DFT results

decomposition of adsorbed Si(CH3)2(OC(CH3)(CHC(CH3)(O))) to adsorbed acetylacetonate and adsorbed Si(CH3)2 on Mo(110), acac: acetylacetonate
functional: rev-vdW-DF2
remark: not checked against measurements
surface reaction energy ΔE, each adsorbate in its own cell: -0.25 eV

clean (0001) facet of Ru, reaction Ru(PhEt)(Et-chd) → Ru(PhEt)* + Et-chd* (Ru(PhEt)(Et-chd) = (1-ethyl-1,4-cyclohexadiene)(ethylbenzene)ruthenium) at a full inhibitor layer of aniline (bound by aniline → C6H6N* + ½ H2; 1.9 per nm²), less one molecule per cell,, 1.57 nm² cell
functional: r2SCAN+rVV10
remark: not checked against measurements
ΔE, separated reactants → adsorbed products: -2.78 eV